Calculated properties

[HSE06] zincblende indium(III) phosphide, P vacancy, q = +3 (remark: a lower structure may have been missed; this charge state may not be the stable one): indium–vacancy separation for the 4 closest indium atoms = 3.13 Å
[harmonic transition-state theory on optB88-vdW//rev-vdW-DF2] the reaction NH2* + NH* → NH3* + N* on Mo/N-terminated β-Mo2N(001) (remark: the same calculation in rev-vdW-DF2 missed its lab check on barriers; the program warned about an electronic state): log10 of the reverse reaction rate per site in s⁻¹ at unit coverages and 300 °C = 5.3
[RPBE//rev-vdW-DF2] the reaction CHCHC* → CHC* + CH* on Ru(10-11): ETS − EIS, with the adsorbed reactant as initial state = 0.58 eV
[r2SCAN+rVV10] free-standing (100) slab of tetragonal (P42/nmc) HfO2 with 8 cation layers, indexed in a 3.6 × 3.6 × 5.2 Å basis, double-sided H2O adsorption, 1 per side per 37 Å² cell (remark: not checked against measurements; it may have no barrier to the lower form; sensitive to the arrangement of H; only metastable): cation layer 1–2 spacing (numbering from the higher-E_vac side) = 1.628 Å, cation layer 2–3 spacing (numbering from the higher-E_vac side) = 1.859 Å, cation layer 3–4 spacing (numbering from the higher-E_vac side) = 1.755 Å, cation layer 4–5 spacing (numbering from the higher-E_vac side) = 1.831 Å, cation layer 5–6 spacing (numbering from the higher-E_vac side) = 1.697 Å, cation layer 6–7 spacing (numbering from the higher-E_vac side) = 2.004 Å
[HSE06] N vacancy near the interface of Si3N4 deposited on the polar faces of GaN, 1.5 Å into the amorphous Si3N4 from interface 1, the Ga face, (0001), of GaN against Si3N4, total charge +2, reaction: H in the N vacancy → the vacancy + H on a nearby anion (remark: one path at one site in one model; not checked against measurements): Ea,fwd = 1.51 eV, back-reaction barrier, Eb,rev = 2.31 eV, reaction energy, ΔE = -0.80 eV
[r2SCAN+rVV10] Mg atom adsorbed on free-standing graphene containing a divacancy with 4 O-for-C substitutions around its edge, adsorption site, 70-atom periodic sheet: work function of the atom-bearing side = 3.90 eV
[r2SCAN-D4/SMD//B3LYP-D4 with 12 explicit outer waters] the aqueous equilibrium [GeCl3(OH)3]²⁻ + Cl⁻ + H⁺ ⇌ [GeCl4(OH)2]²⁻ + H2O (remark: not checked against measurements, and ωB97M-V/SMD's mean absolute error on binding constants is 1.8 log units; a species often fell apart among outer waters): log10(Keq) at T = 25 °C = -3.4
[r2SCAN+rVV10//rev-vdW-DF2] cyclo[C(CCH3)CCCHCH] adsorbed on Ni/Si-terminated NiSi(111) (remark: the same calculation in rev-vdW-DF2 missed its lab check): reaction energy of formation from gaseous CH4 and gaseous H2 = 7.95 eV
[optB88-vdW on rev-vdW-DF2 geometries] bare TiN(100), ordered monolayer of the alkyne C6H10 (R-C≡CH → RCC* + ½ H2, R = butyl), 3.2 molecules per nm², 2 per cell (remark: this kind of calculation missed its lab check; such changes were mostly too negative; noisy by about 0.05 eV): work function shift relative to the uncoated surface = 0.78 eV
[HSE06-D3(BJ)//r2SCAN+rVV10 with a ωB97M-V cluster correction] otherwise H-covered Si(001) with a (2×1) reconstruction, reaction SiHCl3(g) → SiHCl2* + Cl* (dissociative adsorption; SiHCl2 goes to the Si atom and Cl to the Sb atom) at the two atoms of one dimer (bare Si and bare Sb), lateral cell area of 2.36 nm² (remark: r2SCAN+rVV10 missed its lab check on barriers; a lower path may exist; other bonds change too; the surface rearranged as it relaxed): ΔE‡ (from the start of the path) = 1.31 eV, ETS − E(separated reactants) = 0.82 eV, reverse barrier height Eb,rev = 0.86 eV, overall barrier height, largest energy difference between any state and a later, higher one = 1.31 eV
[HSE06 (partly with r2SCAN force constants) + T-matrix and Boltzmann transport] germanium-I, Ca_{Ge}, relaxed off-site Ca, interstitial–vacancy-like configuration, defect charge -2, excluding scattering by free electrons and holes (remark: the same calculation in r2SCAN missed its lab check on dopants that give free carriers; from a small supercell, whose images affect the defect strongly): defect concentration nd that lowers κL by 10% at 300 K = 3.2e+18 cm^-3, defect concentration nd that lowers κL by 50% at 300 K = 5.4e+19 cm^-3
[PBE0-D3(BJ)//ωB97X-D3(BJ)] e + CrOCl4 → Cl + CrOCl3+ + 2e (dissociative ionization, gas phase) (remark: not checked against measurements; the double hybrid and the other functionals disagree): 0 K thermochemical threshold energy = 10.80 eV